PbFeF5 [C2/c, no. 15] / r2SCAN+U / nearest neighbours (Fe–F): 1.89 Å / nearest neighbours (Pb–F): 2.39 Å
Ba2TeI [R-3m, no. 166] / r2SCAN+rVV10 / nearest neighbours (Ba–Te): 3.41 Å / nearest neighbours (Ba–I): 3.56 Å
Ca2La4As3N2 [I4/mmm, no. 139] / r2SCAN+rVV10 / nearest neighbours (Ca–N): 2.33 Å / nearest neighbours (La–N): 2.46 Å / nearest neighbours (Ca–As): 2.94 Å / nearest neighbours (La–As): 3.20 Å
FeRh3 [I4/mmm, no. 139] / DFT (r2SCAN) / nearest neighbours (Fe–Rh): 2.66 Å / nearest neighbours (Rh–Rh): 2.67 Å
ScFe6Ge6 [Cmcm, no. 63] / DFT (r2SCAN) / nearest neighbours (Fe–Ge): 2.49 Å / nearest neighbours (Ge–Ge): 2.56 Å / nearest neighbours (Sc–Ge): 2.77 Å
ordered PdGe0.5Si0.5 [Pmn2_1, no. 31] / DFT (r2SCAN) / nearest neighbours (Pd–Si): 2.43 Å / nearest neighbours (Pd–Ge): 2.51 Å
Zr2NiPd3Al2 [P3m1, no. 156] / DFT (r2SCAN) / nearest neighbours (Ni–Al): 2.51 Å / nearest neighbours (Pd–Al): 2.55 Å / nearest neighbours (Zr–Pd): 2.75 Å / nearest neighbours (Zr–Ni): 2.76 Å
Cs2ZnOs(CN)6 [Fm-3m, no. 225] / DFT (r2SCAN) / nearest neighbours (C–N): 1.17 Å / nearest neighbours (Os–C): 2.02 Å / nearest neighbours (Zn–N): 2.12 Å / nearest neighbours (Cs–N): 3.79 Å
CeThIr2P2 [P-3m1, no. 164] / DFT (r2SCAN) / nearest neighbours (Ir–P): 2.39 Å / nearest neighbours (Ce–P): 3.02 Å / nearest neighbours (Th–Ir): 3.05 Å
K4OIBr [I4mm, no. 107] / r2SCAN+rVV10 / nearest neighbours (K–O): 2.53 Å / nearest neighbours (K–I): 3.43 Å / nearest neighbours (K–Br): 3.44 Å
Ba2HfTe4 [P21/m] / r2SCAN+rVV10 / nearest neighbours (Hf–Te): 2.70 Å / nearest neighbours (Ba–Te): 3.47 Å
Ga2Se2S [I4_1md, no. 109] / r2SCAN+rVV10 / nearest neighbours (Ga–S): 2.23 Å / nearest neighbours (Ga–Se): 2.41 Å
FeAl3 [Cmcm] / DFT (r2SCAN) / nearest neighbours (Fe–Al): 2.37 Å
FeCo2Ni5 [Pbam, no. 55] / DFT (r2SCAN) / nearest neighbours (Co–Ni): 2.45 Å / nearest neighbours (Ni–Ni): 2.45 Å / nearest neighbours (Fe–Co): 2.47 Å
Cs5NaBr6 [C2/m, no. 12] / r2SCAN+rVV10 / nearest neighbours (Na–Br): 3.15 Å / nearest neighbours (Cs–Br): 3.52 Å
double perovskite Sr2CrSbO6 [C2/m, no. 12] / r2SCAN+U / nearest neighbours (Sb–O): 1.97 Å / nearest neighbours (Cr–O): 2.00 Å / nearest neighbours (Sr–O): 2.53 Å